Simulation summary

formula & symmetry & theory & cohesion energy [eV atom⁻¹] \\
\hline
Na$_3$Li(SO$_4$)$_2$·6H$_2$O & R3c & r²SCAN+rVV10 & 3.96 \\
hauerite (MnS$_2$) & Pa-3 & r²SCAN & 3.75 \\
ZrSe$_3$ & P2$_1$/m & r²SCAN+rVV10 & 4.76 \\
lead chlorapatite (Pb$_5$(PO$_4$)$_3$Cl) & - & r²SCAN+rVV10 & 5.03 \\